Computed values

| Compound | Theory | Valence offset (film less substrate) [eV] | Conduction offset (film less substrate) [eV] |
|---|---|---|---|
| t-ZrO<sub>2</sub>(100)/Lu<sub>2</sub>O<sub>3</sub>(110) heterojunction | r²SCAN+rVV10 with HSE06 band edges | -0.174 | -0.198 |
| P21/c TaON(100) on P21/m ZrS3(001) | r²SCAN+rVV10 with HSE06 band edges | -1.10 | 0.0160 |
| cubic PbTiO<sub>3</sub>(100)/MgO(100) heterojunction | r²SCAN+rVV10 with HSE06 band edges | 0.182 | -3.80 |
| P42/ncm AuI(001) on F-43m InP(110), fit 2 | r²SCAN+rVV10 with HSE06 band edges | 0.335 | 1.05 |
| Pnma CuSbS2(001) on Cmcm TlI(111) | r²SCAN+rVV10 with HSE06 band edges | -0.164 | -0.774 |
| Pnma TaVO5(100) on P63/mmc K3As(10-10) | r²SCAN+rVV10 with HSE06 band edges | -2.88 | -0.112 |
| MgTiO<sub>3</sub>(0001)/NiTiO<sub>3</sub>(0001) heterojunction | r²SCAN+rVV10 with HSE06 band edges | -1.14 | -0.0442 |
| PtS(101)/Cs<sub>2</sub>TeBr<sub>6</sub>(100) heterojunction | r²SCAN+rVV10 with HSE06 band edges | 1.39 | 0.516 |
| NaBiO<sub>3</sub>(0001)/YScO<sub>3</sub>(110) heterojunction | r²SCAN+rVV10 with HSE06 band edges | -1.89 | -5.56 |
| HfSe<sub>2</sub>(0001)/ZnO(0001)A heterojunction | r²SCAN+rVV10 with HSE06 band edges | 2.14 | 0.616 |
| Pb<sub>2</sub>O<sub>3</sub>(100)/YScO<sub>3</sub>(001) heterojunction | r²SCAN+rVV10 with HSE06 band edges | 0.547 | -3.77 |
| Cu<sub>2</sub>ZnSiTe<sub>4</sub>(001)/Bi<sub>2</sub>OS<sub>2</sub>(001) heterojunction | r²SCAN+rVV10 with HSE06 band edges | 1.19 | 1.13 |
| CuScO<sub>2</sub>(11-20)/Si(100) heterojunction, lattice match 3 | r²SCAN+rVV10 with HSE06 band edges | -1.88 | 0.653 |
| Fm-3m BaO(100) on Ia-3 Sc2O3(110) | r²SCAN+rVV10 with HSE06 band edges | 0.639 | -1.82 |
| BiO<sub>2</sub>(100)/hexagonal GaN(11-20) heterojunction | r²SCAN+rVV10 with HSE06 band edges | -1.27 | -2.16 |
| LiCoO₂(101̄4) grown on SrTiO₃(100) | r²SCAN+rVV10 with HSE06 band edges | 0.685 | 1.60 |
| orthorhombic perovskite BaTiO<sub>3</sub>(010)/SrNb<sub>2</sub>O<sub>6</sub>(010) heterojunction | r²SCAN+rVV10 with HSE06 band edges | 0.512 | -0.483 |
| Fm-3m CaO(100) on P-43m Cu3VS4(100) | r²SCAN+rVV10 with HSE06 band edges | -0.633 | 2.68 |
| Zn<sub>2</sub>V<sub>2</sub>O<sub>7</sub>(021)/GaP(110) heterojunction | r²SCAN+rVV10 with HSE06 band edges | -1.76 | -0.525 |
| La<sub>3</sub>TaO<sub>7</sub>(001)/InSb(110) heterojunction | r²SCAN+rVV10 with HSE06 band edges | -2.86 | 1.97 |
| GaSb(110)/ScPtSb(110) heterojunction | r²SCAN+rVV10 with HSE06 band edges | -0.600 | -0.762 |
| BaWO<sub>4</sub>(001)/MoSe<sub>2</sub>(0001) heterojunction | r²SCAN+rVV10 with HSE06 band edges | -2.69 | 2.13 |
| Fm-3m GeTe(100) on R-3m CuGaO2(01-12) | r²SCAN+rVV10 with HSE06 band edges | 1.27 | -0.890 |
| Pnma La2TiO5(100) on P-4m2 Ga2AsP(100) [zincblende (110)], fit 2 | r²SCAN+rVV10 with HSE06 band edges | -3.07 | 0.262 |